First-principles data

RbAlSbH in R3m, neutral Rb vacancy, 32-atom cell, from the pure elements | GGA-PBEsol | formation energy 2.31 eV